Task: estimate the one-shot HSE06 on r2SCAN+rVV10 orbitals and geometries result for a T-phase (P42/nmc) HfO2 (101) film with 5 layers of metal ions and vacuum on both sides (indexed on a 3.6 × 3.6 × 5.2 Å cell, with 4 H2O taken up on each face per 45 Å² cell) (remark: not checked against measurements; it may have no barrier to the lower form; some molecules are loosely bound and turn easily; sensitive to the arrangement of H; only metastable; the k-mesh can miss a band edge).
Answer: surface ionization potential on the side where the vacuum level lies higher 6.66 eV, ionization potential (IP) at the face with the lower vacuum level 6.42 eV, electron affinity of the surface with the higher vacuum level 0.69 eV, EA (lower-vacuum-level face) 0.45 eV and theoretical band gap (counting any surface states) 6.0 eV

Task: estimate the r2SCAN+rVV10 result for a T-phase (P42/nmc) ZrO2 (112) film with 10 layers of metal ions and vacuum on both sides (indexed on a 3.6 × 3.6 × 5.2 Å cell, bare) (remark: the same calculation in HSE06 missed its lab check; the k-mesh can miss a band edge).
Answer: mean bulk-based ionization potential (IP) of the top and bottom surfaces 7.04 eV

Q: What does one-shot HSE06 on r2SCAN+rVV10 orbitals and geometries give for a slab model of the monoclinic Hf0.5Zr0.5O2 (011) surface (P21/c, free-standing, 8 cation layers) (Hf and Zr in alternate planes, with 3 × (O replaced by 2 F) on each face per 38 Å² cell) (remark: this method missed its lab check; the k-mesh can miss a band edge)?
A: The bulk-based ionization potential (IP) of the surface with higher E_vac is 10.41 eV and the ionisation energy from the bulk band edge (face with the lower vacuum level) is 10.34 eV.